crystal & symmetry & system & method & remark & result \\
\hline
BaSrCu6Si2 & P21/m & 2 + 2 superlattice & SevenNet-0 (machine-learned potential) & - & compression modulus 63 GPa \\
Ir$_2$SnPb & P$\bar{6}$m2 & - & DFT (r2SCAN) & - & volume per atom 20.3 Å³ per atom \\
Ti$_4$ZnRh & P4/nmm & 2 + 2 superlattice & DFT (LDA) & doubtful: it includes the strain energy of another functional's geometry & formation energy from the elements -0.39 eV atom⁻¹ \\
HfTiV4Mo2N4 & Pmm2 & 1 + 1 superlattice & PET-OMAD-S (machine-learned potential) & - & G$_{Hill}$ 79.54 GPa; aggregate Young's modulus Y (VRH) 207.5 GPa; ν$_H$ 0.304; v$_L$ (polycrystal) 5.909 km/s; transverse sound velocity v$_t$ of the polycrystalline aggregate 3.136 km/s; Debye temperature derived from elastic moduli 460.9 K \\
Pb$_2$CdSe$_3$ & Immm & - & hybrid DFT (HSE06) & - & density 7.750 g cm⁻³; mean nearest-neighbor separation 2.915 Å; lattice parameter along the a axis 4.217 Å; cell parameter along the b axis 6.105 Å; lattice parameter c 12.71 Å; Se–neighbour distance averaged over the 6 closest atoms 3.014 Å \\
LiCoIrSi & P3m1 & 3 + 3 superlattice & LDA (VWN) & - & DOS within ~0.4 eV of E$_F$ 0.542 states/eV per atom \\
TaTi & Pmma & 2 + 2 superlattice & DFT (r2SCAN) & - & volume per atom 17.8 Å³ per atom \\
AgGa$_3$AsPSe$_2$ & Pmm2 & 1 + 1 superlattice & DFT (r2SCAN) & - & effective mass of electrons 0.09 m_e \\